DFT results

Pt4SeS7, sheet | LAK (remark: doubtful) | ionization energy: 6.72 eV
ordered AlP₀.₇₅As₀.₂₅ (112̄0) surface [No. 160], 3.9-Å-thick slab | PBE | ionization energy: 5.93 eV
α-cristobalite silicon dioxide (001) surface [No. 92], 5.3-Å-thick slab | RPBE | ionization energy: 7.96 eV; vs lab value: SiO2 (amorphous): ionisation energy = 9.4 eV
F₆GeNaTl (110) surface [No. 216], 8.8-Å-thick slab | PBEsol | ionization energy: 7.55 eV
BiSbSe₃ [No. 160], freestanding sheet, 2 ML | HSE06 (remark: doubtful) | ionization energy: 5.71 eV
SnGeHf2O6, Zr substituting for Hf in a sheet, 1 in 6 | r2SCAN (remark: doubtful) | ionization energy: 6.24 eV
AsBrV [No. 156], freestanding sheet, 1L | MS2 (remark: doubtful) | ionization energy: 4.58 eV
Fe2SbAsS2 [Pc], (010) surface, 5.8 Å film | PBE (remark: doubtful) | ionization energy: 4.75 eV